G₀W₀@r²SCAN (with r²SCAN's spin-orbit coupling added) gives tetragonal AgInTe4Zn2 [I-4] a calculated smallest direct gap from G0W0 with spin-orbit coupling of 1.19 eV and a calculated G₀W₀+SOC gap difference E_g(direct) − E_g(fundamental) of 0.00 eV.
r²SCAN+rVV10 gives monoclinic CaH2O7P2 [C2/c] a volume per atom of 11.7 Å³ per atom.
phonons at Γ and the response to a field (r²SCAN+rVV10) predicts that pyrite-type CdSe2 (temperature: 600, carriers: electrons, doping: 19) has a relative permittivity ε_r (static, AMSET input) of 15.5 and an effective energy of the polar optical phonons of 18 meV.
r²SCAN+rVV10 gives rhombohedral KP3Zn4 [R-3m] a theoretical density of 4.16 g/cm³, a decomposition energy ΔE_d (compound minus competing phases) of -3 meV per atom and an atomisation energy per atom of 2.68 eV atom⁻¹.
r²SCAN+rVV10 predicts that hexagonal Bi3In3Tb10 [P-62m] has a theoretical density of 9.14 g/cm³, a decomposition energy ΔE_d (compound minus competing phases) of -16 meV per atom and a total DOS at the Fermi energy of 0.49 per eV per atom.
r²SCAN+rVV10 gives rhombohedral As4HgIn4Se [R3m] an elastic shear modulus of 25 GPa and a Young's modulus (Y) of 66 GPa.
HSE06 gives Tl2CeSe3 [P21/m] a calculated electronic band gap of 1.03 eV.
Boltzmann equation in r²SCAN+rVV10 predicts that hexagonal InS [P63/mmc] (temperature: 300, grain: 20) has an orientation-averaged phonon thermal conductivity at room temperature from r²SCAN Boltzmann transport calculations of 10.99 W/m·K, a lattice thermal conductivity along the least conductive direction at room temperature (BTE, r2SCAN) of 2.14 W/m·K, a lattice thermal conductivity anisotropy ratio κ_max/κ_min at room temperature (BTE, r2SCAN) of 7.20, a mean relative phonon linewidth at room temperature (BTE, r2SCAN) of 0.68 %, a wave-like tunneling fraction of the lattice thermal conductivity at room temperature from the Boltzmann transport equation with r2SCAN of 0.36 % and an average lattice thermal conductivity at room temperature for a grain size of 20 nm (r2SCAN+rVV10) of 2.7 W/m·K.
derived from Berry phases for the Born charges (r²SCAN+U) gives Ra2MnTiO5 [Ima2] a largest principal Born effective charge of Ti of 5.62 e.
r²SCAN predicts that rhombohedral C4OZr5 [R-3m] has a theoretical density of 6.67 g/cm³, a decomposition energy ΔE_d (compound minus competing phases) of 49 meV per atom, an atomisation energy per atom of 7.56 eV atom⁻¹ and a total DOS at the Fermi energy of 0.30 per eV per atom.
r²SCAN gives Sr2Ni10H [Cmmm] a theoretical density of 7.35 g/cm³, a decomposition energy ΔE_d (compound minus competing phases) of 87 meV per atom, an atomisation energy per atom of 4.04 eV atom⁻¹ and a total DOS at the Fermi energy of 0.78 per eV per atom.
r²SCAN+rVV10 gives the (101) face of tetragonal AgAlTe4Zn2 [I-42m] a surface formation energy of 0.50 J m⁻².